Q: What does PBEsol at r2SCAN's lattice give for Ge on Si's site next to N on Si's site in diamond cubic Si in Fd-3m (charge -1, C3v symmetry, local vibrational mode: the only one, 2-fold degenerate)?
A: The harmonic vibrational frequency (64-site supercell, single k-point) is 679 cm⁻¹.

Task: estimate the binary-encounter-Bethe (BEB) theory on Hartree-Fock orbitals with an ωB97M-V threshold result for gaseous MgFCl (name: chlorofluoromagnesium) (remark: not checked against measurements).
Answer: maximum total electron-impact ionization cross section 6.44 Å² and electron energy at which the ionization cross section peaks 74 eV